When a Ga vacancy near the Si<sub>3</sub>N<sub>4</sub> interface on both polar faces of Al<sub>0.25</sub>Ga<sub>0.75</sub>N (d = 3.2 Å from interface 1 on the Al<sub>0.25</sub>Ga<sub>0.75</sub>N side, metal-polar Al<sub>0.25</sub>Ga<sub>0.75</sub>N (0001) contacting Si<sub>3</sub>N<sub>4</sub>, 4×N coordination) is calculated with HSE06 hybrid DFT (remark: one site in one model; a metastable level; the defect moves or rebonds away from this site; includes a wider rearrangement of the stack; a broken-symmetry spin state; this method missed its lab check; includes rebonding), the trap energy E<sub>T</sub> − E<sub>v</sub> in Al<sub>0.25</sub>Ga<sub>0.75</sub>N band-edge reference, vertical transition +2 → +1 is 1.96 eV, the Franck-Condon relaxation energy in charge state +1 after the vertical transition from +2 is 1.07 eV and the 1D configuration coordinate offset ΔQ, charge states +2/+1 is 11.7 amu^½ Å. We ran HSE06 hybrid DFT on an H interstitial near the Al<sub>2</sub>O<sub>3</sub>/Al<sub>0.25</sub>Ga<sub>0.75</sub>N(0001) interface (Al<sub>2</sub>O<sub>3</sub> on N-face Al<sub>0.25</sub>Ga<sub>0.75</sub>N(000-1), interface 2, 0.9 Å deep in the Al<sub>0.25</sub>Ga<sub>0.75</sub>N, 1 N neighbours for q = +1, 2 Al for q = -1) (remark: one site in one model; a metastable level; the H stays a proton, with its electrons on the stack's own atoms; its depth differs with its charge; this method missed its lab check; includes rebonding) and found that its trap energy E<sub>T</sub> − E<sub>v</sub> in Al<sub>0.25</sub>Ga<sub>0.75</sub>N band-edge reference, vertical transition -1 → 0 is 0.26 eV, its Franck-Condon relaxation energy in charge state 0 after the vertical transition from -1 is 1.67 eV and its 1D configuration coordinate offset ΔQ, charge states 0/-1 is 7.3 amu^½ Å. When N on O's site near the interface of SiO2 on the polar faces of Al0.25Ga0.75N (1.1 Å into the amorphous SiO2 from interface 1, the metal face, (0001), of Al0.25Ga0.75N against SiO2, at a site bonded to 1 Al + 1 Si) is calculated with HSE06 hybrid DFT (remark: one site in one model; this method missed its lab check; includes rebonding), the trap energy E<sub>T</sub> − E<sub>v</sub> in Al<sub>0.25</sub>Ga<sub>0.75</sub>N band-edge reference, vertical transition +2 → +1 is 2.27 eV, the Franck-Condon relaxation energy in charge state +1 after the vertical transition from +2 is 1.64 eV and the 1D configuration coordinate offset ΔQ, charge states +2/+1 is 5.3 amu^½ Å.